[r²SCAN+rVV10] otherwise H-passivated Si(001)-(2×1) surface, band of the wag of BH2 bonded to two Si (one mode per cell) at the reacting site after the step B2H6(g) → BH3* + BH3(g) (at the two atoms of one dimer (bare Si and bare Si)), supercell cross-section 2.4 nm² (remark: the product may have lower forms): wave number (harmonic) = 763 cm^-1